DFT results

Crystal, Symmetry, System, Method, Remark, Electron effective mass [m_e], experiment
YGaAl₂N₄, "C2/m, no. 12", -, PBEsol, -, 0.44, -
Ga5AlN6, Cm, +3% biaxial strain in the (001) plane, PBE, -, 0.16, -
Cd₄SeTe₃, "P3m1, no. 156", +2% biaxial (0001) strain at constant perpendicular cell length, PW91, -, 0.04, -
LuIn₂GaO₆, "P6̄m2, no. 187", -, PBE, -, 0.20, -
InAlO₃, "R32, no. 155", uniaxial strain ∥ [11̄00]: +1.5%, LDA, -, 0.26, -
SrZnSn₂O₆, "R3, no. 146", in the ZnCdSn₂O₆ lattice, PBEsol, -, 0.25, -
Sr₂GaTaO₆, "Fm3̄m, no. 225", -, rSCAN, -, 1.12, -
21R-SiC, -, under biaxial strain of -0.8% in the (0001) plane, PBEsol, -, 0.50, "unstrained SiC (α, P63mc): electron mass 0.6 m_e (averaged effective mass)"
Rb₂Ca₂AsSb, "P4mm, no. 99", -, PBEsol+D3(BJ), -, 0.24, -
half-Heusler TiNiSi, -, -, PBE, -, 0.91, -
In6Ga2Se5S3, Pm, -, PBE+D3(BJ), -, 0.11, -
CsPbBr₂I, "Imma, no. 74", ordered C2/m structure, PBEsol, -, 0.20, -
GaAlN2, P3m1, +1.6% biaxial strain in the (0001) plane, PBEsol, -, 0.24, -
ZrTiO4, Cmmm, -, r2SCAN, doubtful, 0.93, -
Sn₂SSe₃, -, isolated sheet, PBE, doubtful, 0.34, -
ZrSi3O8, R3m, -, PBE, -, 0.69, -
SnGeSSe, "Pm, no. 6", under biaxial strain of +1% in the (001) plane, rev-vdW-DF2, -, 0.36, -
Sc₂Ge₂Te₅, "P3̄m1, no. 164", 4 GPa, PBE, doubtful: the gap is so narrow that the bands may be inverted, 0.41, -
Mg₂H₂SiO₅, "Imm2, no. 44", -, PBEsol, -, 0.46, -
RbBSe3, P21/c, +1.6% biaxial strain in the (100) plane, PBEsol, -, 0.90, -
zinc-blende GaN, F-43m, "+2.25% uniaxial strain along [001], other dimensions held", PBE, -, 0.13, "unstrained GaN (zincblende, F-43m): electron mass 0.15 m_e (band edge)"
Ga₂TeSe, "P6̄m2, no. 187", -2.4% axial strain along [112̄0] at fixed cross-section, PBE+D3(BJ), -, 0.08, -
Tl₃Cu₅O₄, "Cm, no. 8", -, PBEsol, doubtful: the gap is so narrow that the bands may be inverted, 0.35, -
LaYAl₂O₆, "R32, no. 155", uniaxial strain ∥ [112̄0]: +3.6%, PBEsol, doubtful: two programs disagree under PBEsol, 1.24, -
ZnSnSi₂O₇, "C2, no. 5", -, PBE, -, 0.37, -
NaMg₄LaAs₄, "P2/m, no. 10", -, PBEsol, -, 0.37, -
Pb3ZrTi2O9, Pmm2, -, PBE, doubtful, 1.29, -
BN, "F4̄3m, no. 216", 1.5 GPa, PBE, -, 0.39, -
Al2SeS, -, sheet, r2SCAN, -, 0.53, -
B₆N₅As, "Cm, no. 8", -, SCAN, -, 0.44, -
Ge₃Hf₃N₈, "Pm, no. 6", -, PBE, -, 0.44, -
HgPNI₂, "Amm2, no. 38", 1 GPa, rev-vdW-DF2, "doubtful: the k-points may have missed a band edge, or a crossing of bands", 0.75, -